First-principles data

Compound & Space group & Case & Method & Frequency below which heat is carried (50%) [cm-1] & Frequency below which heat is carried (90%) [cm-1] \\
\hline
Ir1 La1 O6 Rh1 & P-31c, No. 163 & for T = 300 K & DFT-r2SCAN & 63 & 172 \\
Cr2 O6 Sr3 & I4/mmm, No. 139 & for T = 300 K & r2SCAN+U & 78 & 348 \\
As1 O4 Ru1 & I41md, No. 109 & for T = 300 K & DFT-r2SCAN & 93 & 249 \\
Pr1 S3 Yb1 & Cmcm, No. 63 & for T = 300 K & DFT-r2SCAN & 49 & 123 \\